Calculated properties

LDA predicts that Al2Ru3B2 [Cmmm, No. 65] has a calculated band gap of 0.0 eV.
LDA gives RuMn [Pm-3m, No. 221] a density of states within about 0.2 eV of the Fermi level of 0.721 states/eV per atom, a mean Fermi velocity of 4.616 10⁵ m/s, a spin polarisation near the Fermi level of 64.93 % and a largest spin moment on one atom of 2.767 μB.
LDA predicts that Fe2WCSn [P4/mmm, No. 123] (+2% (001) biaxial strain) has a net magnetic moment of 0.6 μB/atom.
rMS-RPBEl predicts that BiLu [Pm-3m, No. 221] has a formation energy of -0.5 eV/atom.
PBEsol gives HgGeBi2 [I-42d, No. 122] (+1.6% axial strain along [110] at fixed cross-section) a density of states within about 0.2 eV of the Fermi level of 0.197 states/eV per atom, an energy relative to the unstrained cell of 1.571 meV/atom and a uniaxial stress, positive in tension of 0.974 GPa.
TPSSh gives SnSrCu2Se4 [I-42m, No. 121] (6 GPa) a volume of 22 Å³/atom.
PBEsol+DMFT gives CoLaGe [P4/nmm, No. 129] (-2.25% (001) biaxial strain, out-of-plane dimension fixed) a largest lasting moment of a d shell in the paramagnet of 0.334 μB, a largest instantaneous moment of a d shell of 1.443 μB and a mass enhancement of the quasiparticles of 1.560.
LDA predicts that Zn4SnSe5 [I4/mmm, No. 139] has a density of states within about 0.2 eV of the Fermi level of 0.188 states/eV per atom.
HSE06 predicts that In2Ag6Ni3 [C2/m, No. 12] has a formation energy of 0.1 eV/atom.
r2SCAN predicts that Ni5Si [P-62m] (on the lattice of Cu5Si) has a calculated band gap of 0.0 eV.
SevenNet-l3i5 (machine-learned potential) predicts that Al3Sc9SO2 [P-3m1, No. 164] (remark: without LO-TO splitting) has a highest zone-center phonon frequency of 517 cm-1.
LDA gives Ti4N3 [I4/mmm, No. 139] a volume of 10 Å³/atom.
PET-OMAD-S+D3(BJ) (machine-learned potential) gives AlAu2BSe4 [I-4, No. 82] a formation energy of -0.1 eV/atom.
LAK predicts that Cu5Al2 [I4/mmm] (at 2.5 GPa) has a volume of 12 Å³/atom.
r2SCAN0 predicts that W2SnO8 [P-3m1, No. 164] has a calculated smallest direct gap of 6.948 eV.
HSE06 gives In2Cu2NiAgZr2 [P-4m2, No. 115] (remark: doubtful: it includes the strain energy of another functional's geometry) a formation energy of -0.3 eV/atom.
r2SCAN predicts that Zn2GdSiGe [P4/nmm, No. 129] has a net magnetic moment of 1.4 μB/atom.
LAK gives Zn2CdNi2Se5 [I-4m2, No. 119] a calculated band gap of 0.0 eV.
r2SCAN+D4 predicts that Ga3PAs2 [Immm, No. 71] has a density of states within about 0.2 eV of the Fermi level of 0.488 states/eV per atom.
r2SCAN predicts that bromellite (BeO) (uniaxial strain ∥ [1-100]: -3.6%) has a mean electron effective mass of 0.60 m_e.
r2SCAN gives GaMo2C [P-6m2, No. 187] (sheared by +1.5% between the [1-100] and [11-20] axes) a mean distance to the nearest neighbour of 2.314 Å, a shortest distance from Mo to its first shell of neighbours of 2.169 Å and a longest distance from Mo to its first shell of neighbours of 2.173 Å.
MACE-MPA-0+D3(BJ) (machine-learned potential) predicts that CdZn2Te3 [Cmc21, No. 36] has a lowest optical phonon at the zone centre (negative if imaginary) of 32.81 cm⁻¹.
HSE06 predicts that Ni6AgCo [P2/m, No. 10] (remark: doubtful: the cell isn't fully relaxed) has a formation energy of 0.0 eV/atom.
LDA gives MoF5 [C2/m, No. 12] a net magnetic moment of 0.2 μB/atom.
r2SCAN predicts that Rh6NdGe4 [P-6m2, No. 187] (12 GPa) has a reflectance at 589 nm of 52.80 %, a refractive index at 589 nm of 3.483, an extinction coefficient at 589 nm of 3.069, a refractive index at 193 nm of 1.865 and an extinction coefficient at 193 nm of 1.917.
MACE-MPA-0 (machine-learned potential) predicts that K4CdZnSn2 [C2/m] has a shear modulus (Hill average) of 6.49 GPa, a Young's modulus (Hill average) of 16.69 GPa, a Poisson's ratio (Hill average) of 0.287, a longitudinal speed of sound in a polycrystal of 2.601 km/s, a transverse speed of sound in a polycrystal of 1.423 km/s and an elastic Debye temperature of 141.7 K.
SevenNet-l3i5 (machine-learned potential) gives Hf3C2Sb [P63/mmc] (+1.5% biaxial strain in the (0001) plane, other dimensions held) an energy relative to the unstrained cell of 8.136 meV/atom and a mean in-plane stress, positive in tension of 5.254 GPa.
MS-PBEl predicts that Ag6Pd2Cr [C2/m, No. 12] has a net magnetic moment of 0.5 μB/atom.
MACE-MPA-0 (machine-learned potential) predicts that CrPb [P213] (remark: not the ground state) has a formation energy of 0.7 eV/atom.
MACE-MPA-0 (machine-learned potential) gives FeMnCeGe2 [I-4m2, No. 119] a formation energy of -0.5 eV/atom.
r2SCAN predicts that Rh2NiAl4 [R-3m] (-4.5% biaxial strain in the (0001) plane) has a density of states within about 0.2 eV of the Fermi level of 0.245 states/eV per atom, an energy relative to the unstrained cell of 58.73 meV/atom and a mean in-plane stress, positive in tension of -14.85 GPa.
PBEsol predicts that CsHgAs3O6 [R3] has a hole mass (harmonic mean over directions) of 0.926 m_e.